{"formula": "amorphous SiO2 surface with an OH density of 4.1 nm⁻²", "case": "reaction O-[C4H12NSi]* + Ru(dmpd)2 → O-Ru(dmpd)* + [C4H12NSi]dmpd (Ru(dmpd)2 = bis(2,4-dimethylpentadienyl)ruthenium) at a full inhibitor layer of bis(dimethylamino)dimethylsilane (bound by SiMe2(NMe2)2 + H* → SiC4H12N* + C2H7N; 2.1 per nm²), less one molecule per cell,, lateral cell area: 1.45 nm²", "xc": "rev-vdW-DF2//r2SCAN+rVV10", "remark": "not checked against measurements; from a constrained structure, not a true saddle; one patch of a glass that a learned potential made; the reference layer relaxed to a lower form; the slab has a lower form", "energy of the transition state with respect to the separated reactants [eV]": 3.99, "reaction barrier from the adsorbed state [eV]": 4.71}
{"formula": "initially clean GaAs(110) after adsorption of 13.3 Cl atoms per nm²", "case": "reaction Cl(g) → Cl(surface), lateral cell area of 1.35 nm²", "xc": "rev-vdW-DF2//r2SCAN+rVV10", "remark": "r2SCAN+rVV10 missed its lab check on metals; a rebuilt layer, which a real surface needn't reach", "mean energy of reaction for building up this coverage from zero [eV]": -2.88}
{"formula": "vacancy-compensated Y-doped Pca2₁ Hf0.5Zr0.5O2, Y on 12.5% of cation sites and vacancies on 3.12% of O sites", "case": "film orientation (111), biaxial strain +2%, alloy model: one Hf14Zr14Y4O62 SQS, domain state: single, tensor axes: 1 = long axis, 3 = P direction from the fluorite reference", "xc": "r2SCAN", "remark": "not checked against measurements; the polar phase is strongly distorted", "stiffness matrix element C44 [GPa]": 62, "stiffness matrix element C55 [GPa]": 40, "stiffness matrix element C66 [GPa]": 68}
{"formula": "bare W(110) surface", "case": "reaction HfCp(NMe2)3 → Hf(C5H5)(NMe2)2* + NMe2* (HfCp(NMe2)3 = (cyclopentadienyl)tris(dimethylamido)hafnium) at a full inhibitor layer of butylamine (bound by BuNH2 → C4H10N* + ½ H2; 6.1 per nm²), surface cell area 1.48 nm², p = 10 Pa", "xc": "transition-state theory on optB88-vdW//r2SCAN+rVV10", "remark": "not checked against measurements; a surface atom is drawn up, over an unknown barrier; from a constrained structure, not a true saddle; the final products' energy is unknown; with estimated vibrations", "log10 of the site-normalised net rate (s⁻¹) at 150 °C, parallel reactions not considered": -125.1, "log10 of the site-normalised net rate (s⁻¹) at 250 °C, parallel reactions not considered": -102.5, "log10 of the site-normalised net rate (s⁻¹) at 350 °C, parallel reactions not considered": -87.2}
{"formula": "bare Mo(110) surface", "case": "reaction MoO2Cl2 → MoO2Cl* + Cl* at a full inhibitor layer of (diethylamino)trimethylsilane (bound by SiMe3(NEt2) → C4H10N* + SiC3H9*; 1.3 per nm²), lateral cell area: 1.54 nm²", "xc": "r2SCAN+rVV10", "remark": "not checked against measurements; a lower path may exist; the inhibitors move aside, over an unknown barrier; the top may be a constrained point on the way into the layer", "energy of the transition state with respect to the separated reactants [eV]": -0.64}
{"formula": "amorphous InGaZnO4 (cooled at 3 K/ps)", "case": "O atom (bonded to 1 In, 1 Ga and 1 Zn; 3.24 Å from the defect) at an O vacancy (charge +2; the missing O was bonded to 1 In, 2 Ga and 1 Zn; nearest metals In at 2.2 Å, Zn at 2.4 Å, Ga at 2.5 Å, Ga at 2.8 Å and In at 3.1 Å)", "xc": "LAK on r2SCAN geometries", "remark": "such values missed their lab check; a learned potential made the glass", "¹⁷O NMR quadrupolar coupling parameter C_Q [MHz]": 5.28}
{"formula": "bare Co(0001) surface", "case": "reaction Ru(tmm)(CO)3 → C7H5O3Ru* + H* (by C-H scission; Ru(tmm)(CO)3 = tricarbonyl(trimethylenemethane)ruthenium) at a full inhibitor layer of bis(dimethylamino)dimethylsilane (bound by SiMe2(NMe2)2 → SiC6H17N2* + ½ H2; 0.7 per nm²), surface cell area 1.47 nm², p = 10 Pa", "xc": "transition-state theory on rev-vdW-DF2//r2SCAN+rVV10", "remark": "not checked against measurements; with estimated vibrations", "Arrhenius E_a of the reaction from the adsorbed state at 250 °C [eV]": 0.42, "log k (base 10, k in s⁻¹) for the surface reaction from the adsorbed state at 250 °C": 8.8, "log10(k_rev/s⁻¹) at 250 °C": 10.1, "log10 of the reactive uptake coefficient at 250 °C": 0.0}
{"formula": "hafnium oxide (HfO2)", "sg": "Pca2_1, no. 29", "case": "interstitial Fe atom, most stable configuration on the diffusion path", "xc": "PBEsol", "remark": "a rival form or path lies close; the supercell may bias an open shell's anisotropy; not checked against measurements", "min eig(P_ij), elastic dipole tensor, q = +3, E_F − E_VBM = 0 (positive for expansion) [eV]": 11.5, "P_2 (principal elastic dipole components ordered P_1 ≤ P_2 ≤ P_3, positive = expansive), q = +3, E_F = E_VBM [eV]": 14.3, "highest principal component of the elastic dipole tensor, P_max (charge state +3, Fermi level at the valence band maximum, positive for expansion of the host) [eV]": 32.7}
{"formula": "hydrogen-covered 2×1 silicon (001) surface", "case": "gain peak (mostly the Si-H stretch of SiH bonded to Ge and two Si) in the infrared difference spectrum (after less before, reacting groups only, field normal to the surface, 20 cm-1 line width) of the step H* + H* → H2(g) (with one atom from each of two neighbouring top atoms that aren't dimerised (SiH-H and GeH-H); each site atom also has an outer H), lateral cell size 2.4 nm²", "xc": "r2SCAN+rVV10", "remark": "the product may have lower forms", "ω_harm [cm⁻¹]": 2158}
{"formula": "amorphous indium gallium zinc oxide with an atomic ratio of In:Ga:Zn = 3:1:1", "case": "O atom (bonded to 3 In and 1 Zn; 2.85 Å from the defect) at an O vacancy holding one H (charge +1; as H on metal; the missing O was bonded to 2 In and 1 Zn; nearest metals In at 1.9 Å, In at 2.2 Å, Zn at 3.0 Å, Ga at 3.2 Å and In at 3.7 Å)", "xc": "HSE06 on r2SCAN geometries", "remark": "such values missed their lab check; a learned potential made the glass; includes a lasting rearrangement of the glass", "¹⁷O NMR quadrupolar coupling parameter C_Q [MHz]": 3.13}
{"formula": "gaseous Mo(OMe)3", "case": "name: trimethoxomolybdenum", "xc": "binary-encounter-Bethe (BEB) theory on Hartree-Fock orbitals with an ωB97M-V threshold", "remark": "not checked against measurements; Hartree-Fock's electronic state may differ from DFT's", "peak total electron-impact ionisation cross-section [Å²]": 17.3, "electron energy at which the ionization cross section peaks [eV]": 85}
{"formula": "AlN", "sg": "P63mc", "case": "C on Al's site at the prismatic stacking fault on (11-20), with a shift of 1/2[1-101], charge +1", "xc": "HSE06 on r2SCAN geometries", "remark": "not checked against measurements", "ΔE_seg (site adjacent to the fault plane, nearest position, negative = segregation favored) [eV]": -0.235, "ΔE_seg (most favorable site near the fault, negative = segregation favored) [eV]": -0.432}
{"formula": "Cu/Rh(111) (single Cu adatom, 0.25 ML Cl)", "xc": "r2SCAN+rVV10", "remark": "not checked against measurements; the adatom is metastable, as it's lower once it enters or rearranges the surface; it may sink or react before it hops; the slab's magnetism may be an artefact; the added element's arrangement is assumed", "activation energy for adatom hopping along the easiest direction [eV]": 0.425}
{"formula": "BF* + H* → HF* + B* on Ru(0001)", "xc": "rev-vdW-DF2", "remark": "this method missed its lab check", "activation energy E_a (reference: reactants adsorbed separately) [eV]": 2.47}
{"formula": "adsorbed CH2CHCCH on Co/Si-terminated CoSi2(110)", "xc": "detailed balance with unit sticking on rev-vdW-DF2", "remark": "this method missed its lab check on binding energies", "log₁₀ of the desorption rate coefficient in s⁻¹ at 200 °C": -9.8, "log₁₀ of the desorption rate coefficient in s⁻¹ at 300 °C": -4.7, "log₁₀ of the desorption rate coefficient in s⁻¹ at 400 °C": -1.2}
{"formula": "aqueous-phase reaction with reactants H3PO4 + Zr(OH)3(OHf(OH)3) and products P(O)(OH)2(OHf(OH)3) + Zr(OH)4", "case": "undissociated species, c = 1 mol/L, pure H2O as implicit solvent only", "xc": "DLPNO-CCSD(T)/CBS//B3LYP-D4 plus ωB97M-V/SMD solvation", "remark": "checked against only a few measurements", "free energy of reaction ΔG_r (T = 25 °C) [kJ/mol]": -15.0}
{"formula": "rutile tin dioxide", "sg": "P4_2/mnm, no. 136", "case": "migration of the As interstitial, path: the lowest for long-range travel, charge +3", "xc": "r2SCAN", "remark": "depends on the cell's size; a rival form or path lies close; not checked against measurements", "volume of migration, defined as +∂E_m/∂p [Å³]": -1.2, "slope of migration energy vs. tensile biaxial strain in the (001) plane [meV/%]": 253, "strain sensitivity of the diffusion (migration) barrier, ∂E_m/∂ε, uniaxial stress along [100], tension positive [meV/%]": 51}
{"formula": "Co-doped orthorhombic Pbcn Hf0.5Zr0.5O2 with 3.12% of cation sites doped and charge-compensating O vacancies on 1.56% of O sites", "case": "relaxed lattice parameters and positions (zero stress), one Zr16Hf15CoO63 SQS, no configurational averaging", "xc": "PBEsol", "remark": "not checked against measurements", "energy relative to the polar orthorhombic Pca2_1 phase [meV per formula unit]": 113.6}
{"formula": "bimolecular gas-phase abstraction step SiH3 + PtCl2(CO)2 → SiH3Cl + PtCl(CO)2", "xc": "transition-state theory with Eckart tunneling on ωB97M-V//ωB97X-D3(BJ)", "remark": "not checked against measurements; in ωB97M-V at 300 °C it's limited by collisions, so only an upper bound; overstated, as the saddle lies below the reactants; strong spin-orbit coupling is left out", "log10 k at 100 °C (high-pressure limit, k in cm³ molecule⁻¹ s⁻¹)": -9.4, "log10 k at 200 °C (high-pressure limit, k in cm³ molecule⁻¹ s⁻¹)": -9.3, "log10 k at 300 °C (high-pressure limit, k in cm³ molecule⁻¹ s⁻¹)": -9.3, "log10 k at 400 °C (high-pressure limit, k in cm³ molecule⁻¹ s⁻¹)": -9.4}
{"formula": "zinc selenide (ZnSe)", "sg": "F-43m, no. 216", "case": "ISF lying in the (111) plane, hole concentration 10×10²⁰ cm⁻³", "xc": "HSE06 on r2SCAN geometries", "remark": "not checked against measurements; the cell has little or no gap", "fault energy per unit area [mJ/m²]": 12.8}
{"formula": "gas-phase dissociative ionization e⁻ + TiCl(NMe2)2 → TiCl(NMe2) + NMe2⁺ + 2 e⁻", "xc": "B2GP-PLYP-D3(BJ)//ωB97X-D3(BJ)", "remark": "not checked against measurements; a ground state's spin is unsure; the ion is taken intact, though it has a lower isomer", "reaction threshold energy from thermochemistry at 0 K [eV]": 12.44}
{"formula": "amorphous InGaO_x (In/Ga = 2/1)", "case": "O atom (bonded to 2 In and 1 Ga at 1.81 to 2.14 Å), pristine, quenched model 2", "xc": "HSE06 on r2SCAN geometries", "remark": "such values missed their lab check; a learned potential made the glass", "¹⁷O NMR quadrupolar coupling parameter C_Q [MHz]": 6.08}
{"formula": "single Ir atom on suspended monolayer h-BN with a B monovacancy, 2% biaxial tension applied", "xc": "r2SCAN+rVV10", "remark": "not checked against measurements; leaving the opening costs more", "through-plane migration barrier across the sheet from the landing site [eV]": 1.69}
{"formula": "Si3N4(0001) (beta phase) with surface concentrations of 6.0 × 10¹⁴ F/cm² and 6.0 × 10¹⁴ NH/cm²", "case": "ligand transfer F* + Sn(acac)2 → acac* + SnF(acac), which hands acac to a top Si atom (originally bonded to 3 N and 1 F), lateral cell area of 1.50 nm²", "xc": "r2SCAN+rVV10", "remark": "not checked against measurements; the product has a lower form", "ΔE (separated reactants → separated products) [eV]": 0.82, "desorption energy (E_des) of the gas-phase product [eV]": 1.09}
{"formula": "hydrolytic Si–N scission mediated by aqueous H3PO4 in a Si(NH2)(OH)2-N(SiH3)2 cluster representing silicon nitride", "case": "microsolvated by 3 extra waters, 1 mol/L etchant, associative route", "xc": "ωB97M-V/SMD//B3LYP-D4", "remark": "this method missed its lab check", "ΔE_elec of the reactant complex vs. separated reactants [kJ/mol]": -84.6, "ΔE_elec of TS1 (Si-O formation) vs. separated reactants [kJ/mol]": -58.4, "ΔE_elec of the first intermediate (adduct) vs. separated reactants [kJ/mol]": -75.1, "TS2 electronic energy (H transfer, vs. free reactants) [kJ/mol]": -70.5, "electronic energy change on forming the second intermediate (an adduct) from the isolated reactants [kJ/mol]": -71.2, "electronic energy ΔE of the third TS (transfer of H) measured from the isolated reactants [kJ/mol]": -62.1}
{"formula": "α-alumina", "sg": "R-3c, no. 167", "case": "pair made of Ga on the Al site and C on the O site, charge state +2, C1 symmetry", "xc": "r2SCAN", "⟨d(C–O)⟩ over 2 O neighbors of the defect C [angstrom]": 1.536, "net μ_spin [μ_B]": 0}
{"formula": "the reaction Cu(Me-amd)* + O* → Cu* + CH3NC(CH3)(O)NCH3* on Cu(111)", "case": "Me-amd: N,N'-dimethylacetamidinate", "xc": "harmonic transition-state theory on rev-vdW-DF2", "remark": "this method missed its lab check on barriers; no saddle was found on the path", "log10(k_f/s⁻¹) at 200 °C, per site at unit coverages": -2.9, "log10(k_f/s⁻¹) at 300 °C, per site at unit coverages": -0.2, "log10(k_f/s⁻¹) at 400 °C, per site at unit coverages": 1.8, "log10 of the reverse rate constant in s⁻¹ at 300 °C, per site at unit coverages": 11.4}
{"formula": "an extra Ru atom in silicon-rich hydrogenated amorphous silicon nitride (SiN:H) with 13% H", "case": "charge 0, mean over cells' lowest sites", "xc": "r2SCAN", "remark": "this method missed its lab check; the glass is a bond-switching model", "d_min(Ru–X), X = any neighbouring atom [angstrom]": 1.64}
{"formula": "SiI3* → SiI2* + I* on Si-terminated TiSi(210) (b < c < a)", "xc": "harmonic transition-state theory on optB88-vdW//rev-vdW-DF2", "remark": "the same calculation in rev-vdW-DF2 missed its lab check on barriers; an adsorbate has partly split; further bonds break past the saddle", "200 °C forward rate constant, log10(k/s⁻¹)": 11.8, "300 °C forward rate constant, log10(k/s⁻¹)": 11.9, "400 °C forward rate constant, log10(k/s⁻¹)": 11.9}
{"formula": "intermediate of the gas-phase oxidative addition Ru(dmbd)(CO)2 + H2 → RuH2(dmbd)(CO)2", "case": "singlet, with both the old and the new bonds; dmbd: 2,3-dimethylbutadiene", "xc": "PBE0-D3(BJ)//ωB97X-D3(BJ)", "remark": "not checked against measurements", "ΔH(298 K) relative to separated reactants [kJ/mol]": -75.4}
{"formula": "isolated neutral Sb–Hg atom pair", "case": "lowest electronic state found, relative to the separated-atom limit", "xc": "scalar-relativistic MP2", "remark": "not checked against measurements", "E_int at R = 0.9 Å [eV]": 546.0, "E_int at R = 1 Å [eV]": 348.9, "E_int at R = 1.1 Å [eV]": 224.5, "E_int at R = 1.2 Å [eV]": 145.5, "E_int at R = 1.3 Å [eV]": 94.01, "E_int at R = 1.4 Å [eV]": 60.94}
{"formula": "isolated neutral Cs–Ta atom pair", "case": "lowest electronic state found, relative to the separated-atom limit", "xc": "scalar-relativistic Hartree-Fock", "remark": "not checked against measurements", "E_int at R = 0.4 Å [eV]": 8536.1, "E_int at R = 0.45 Å [eV]": 5902.6, "E_int at R = 0.5 Å [eV]": 4221.2, "E_int at R = 0.6 Å [eV]": 2322.6, "E_int at R = 0.7 Å [eV]": 1339.4, "E_int at R = 0.8 Å [eV]": 801.8}